{"compound": "rhombohedral RbInO2", "space_group": "R-3m", "system": "on the lattice of KInO2", "method": "TASK", "computed direct gap Eg,dir [eV]": 4.336}